DFT results

| crystal | symmetry | observed | functional | remark | result |
|---|---|---|---|---|---|
| CoO (cobalt(II) oxide) | Cmc2_1 | CoO (NaCl type, Fm-3m): ordered moment = 3.8 μB (for Co, extrapolated to 0 K) | AM05 | - | average DOS within approximately ±0.4 eV of the Fermi level 0.971 states/eV per atom; largest local magnetic moment (spin contribution) 1.897 μ_B |
| Sc2AgGa3 | Pmm2 | - | LDA | - | average DOS within approximately ±0.4 eV of the Fermi level 0.552 states/eV per atom |
| BaCa2Si6 | R-3 | - | PBEsol | - | average DOS within approximately ±0.4 eV of the Fermi level 0.226 states/eV per atom; modulus of rigidity (Hill average) 36.59 GPa; E_Hill 91.73 GPa; maximum phonon frequency at Γ (simulation cell) 426.7 cm^-1; energy relative to the composition-weighted average of BaSi2 and CaSi2 in their P-3m1 forms 14.51 meV atom⁻¹; Poisson's ratio νH in the Hill approximation 0.254 |
| CaMgRh2N2 | P4/mmm | - | r²SCAN+D3(BJ)-ATM | - | average DOS within approximately ±0.4 eV of the Fermi level 0.470 states/eV per atom |
| CrC | Fm-3m | - | HISS | - | average DOS within approximately ±0.4 eV of the Fermi level 0.131 states/eV per atom; spin polarization around the Fermi energy 80.31 %; maximum phonon frequency at Γ (simulation cell) 565.0 cm^-1; largest local magnetic moment (spin contribution) 2.551 μ_B |
| ZrNbTiN3 | P-3m1 | - | MS-PBEl | - | average DOS within approximately ±0.4 eV of the Fermi level 0.310 states/eV per atom |
| TiSi5Mo2Ru4 | I4/mmm | - | rVV10 | - | average DOS within approximately ±0.4 eV of the Fermi level 0.520 states/eV per atom |
| Gd2Co2Si3Ge3 | C2 | - | v2-sregTM | - | average DOS within approximately ±0.4 eV of the Fermi level 0.339 states/eV per atom; spin polarization around the Fermi energy -6.03 %; largest local magnetic moment (spin contribution) 6.783 μ_B |
| Ca3FeCu2O6 | C2/m | - | PBEsol | - | average DOS within approximately ±0.4 eV of the Fermi level 0.217 states/eV per atom; spin polarization around the Fermi energy -42.73 %; largest local magnetic moment (spin contribution) 2.520 μ_B |
| FeCoSi4 | I422 | - | WC | - | average DOS within approximately ±0.4 eV of the Fermi level 0.564 states/eV per atom |
| Pd2PtSe6 | R-3 | - | HSE06 | - | average DOS within approximately ±0.4 eV of the Fermi level 0.269 states/eV per atom |
| ZrAgAl | Amm2 | - | PBEsol | doubtful: it relaxed to a cell whose proportions differ from the given one's by over 8% | average DOS within approximately ±0.4 eV of the Fermi level 0.675 states/eV per atom |
| Zn2Ge | Fm-3m | - | WC | - | average DOS within approximately ±0.4 eV of the Fermi level 0.249 states/eV per atom |
| VZn3 | Fmmm | - | PBEsol+SOC | - | average DOS within approximately ±0.4 eV of the Fermi level 0.723 states/eV per atom; largest local magnetic moment (spin contribution) 1.990 μ_B; maximum absolute local orbital moment 0.046 μ_B |
| Hf2TiPt9 | P-3m1 | - | PBEsol | - | average DOS within approximately ±0.4 eV of the Fermi level 0.454 states/eV per atom |
| GaAlNAs | Pmn2_1 | - | HSE06 | - | average DOS within approximately ±0.4 eV of the Fermi level 0.029 states/eV per atom |